Simulation summary

| Crystal | System | Method | WBI of the Sn–O bond to the leaving group | Partial charge on the central Sn from IAO population analysis [e] | q_IAO(leaving O) [e] |
|---|---|---|---|---|---|
| the third transition state in the aqueous cleavage of the Sn-O bond of SnF3-OSi(OH)3 (a cluster model of a silicate of Sn) by HF2⁻ | 3 further explicit waters, etchant at 1 mol/L, a path on which the metal first binds the new group; at this point: 2 H transfers | ωB97M-V/SMD//B3LYP-D4 | 0.40 | 2.13 | -0.92 |